Simulation summary

PBEsol predicts that ZrOTe in P4/nmm has a computed band gap E_g of 0.51 eV.